We ran r²SCAN on Rb₃TaTe₄ (rubidium tantalum telluride) (I4̄3m) and found that its mean electron effective mass is 0.84 electron masses.
We ran r2SCAN+D3(BJ) on CClN (Imm2) and found that its formation energy is 0.31 eV per atom.
When ZrNb₂ReS₈ (zirconium niobium rhenium sulfide) (P3m1) (+4.5% shear, axes [11̄00] and [112̄0]) is calculated with r2SCAN+D3(BJ), the mean distance to the nearest neighbour is 2.461 Å, the shortest distance from Zr to its first shell of neighbours is 2.514 Å and the longest distance from Zr to its first shell of neighbours is 2.541 Å.
We ran PET-MAD-S 1.6 (machine-learned potential) on CsIF₆ (R3̄m) and found that its shear modulus (Hill average) is 6.08 GPa, its Young's modulus (Hill average) is 15.83 GPa, its elastic constant C11 is 25.99 GPa, its elastic constant C12 is 9.32 GPa, its elastic constant C13 is 8.28 GPa and its elastic constant C33 is 18.44 GPa.
When NiOF3 (C2/m) (-1.6% uniaxial strain along [010]) is calculated with rVV10, the volume is 12.1 Å³ per atom.
When GaAl₂B₂Sb₅ (R3m) is calculated with HSE, the calculated band gap is 0.20 eV.
We ran r2SCAN+rVV10 on Ag7Pb (Fm-3m) and found that its formation energy is 0.06 eV per atom.
When Zr₂Si₅C₇ (R3m) is calculated with PET-OMat-S (machine-learned potential) (remark: without LO-TO splitting), the highest zone-center phonon frequency is 883 cm⁻¹.
When intermetallic TaZnPd₆ (P6̄m2) is calculated with HSE, the calculated band gap is 0.00 eV.
When C₃H₇SbO₂ (P1̄) is calculated with HSE06+D3, the calculated band gap is 4.77 eV.
When Mg₆MnAs₂ (magnesium manganese arsenide) (P6̄2m) is calculated with PBEsol+DMFT, the largest lasting moment of a d shell in the paramagnet is 3.198 μB and the largest instantaneous moment of a d shell is 3.317 μB.
When Ti₂Cr₂C₃ (titanium chromium carbide) (C2/m) is calculated with GGA-PBEsol, the formation energy is -0.60 eV per atom.
We ran revPBE0 on MnPdPtO₆ (manganese palladium platinum oxide) (P3̄1c) (remark: doubtful: it includes the strain energy of another functional's geometry) and found that its energy relative to the P312 order is 0.316 meV/atom.
When BeHgGe₂P₄ (I4̄) is calculated with GGA-PBEsol, the volume is 19.7 Å³ per atom.
We ran r2SCAN+rVV10 on WMo2Te6 (C2/m) and found that its density is 8.139 g/cm³, its mean distance to the nearest neighbour is 2.679 Å, its lattice constant a is 14.67 Å, its lattice constant b is 3.512 Å, its lattice constant c is 10.72 Å and its β of the conventional cell is 122.6 °.
When Sn2Ge3Si3 (Amm2) is calculated with r²SCAN, the volume is 24.5 Å³ per atom.